r²SCAN predicts that an O atom (bonded to 1 In and 3 Zn; 3.92 Å from the defect) at interstitial H (charge -1; as H on metal; nearest metals Zn at 1.6 Å, In at 2.1 Å, Zn at 2.1 Å, Ga at 3.0 Å and In at 3.2 Å) in InGaZnO₄ in a low-density amorphous state at 4.75 g/cm³ (remark: such values missed their lab check; a learned potential made the glass; usually not the lowest form at this charge) has an electric quadrupole coupling constant C_Q of the O-17 nucleus of 2.28 MHz and a η_Q of 0.56.